C (Fd-3m), vacancy of C next to interstitial H, charge -2, spin 1/2, about Cs symmetry, nucleus: C with 4 C at 1.54 to 1.56 Å, 2.45 Å from the atom with the most spin, mean of 2 alike / PBEsol on HSE06 geometries / A_iso(¹³C) 23.9 MHz / ¹³C anisotropic hyperfine parameter b (A∥ = a + 2b) 2.98 MHz / Voronoi spin population of the atom 0.025 electrons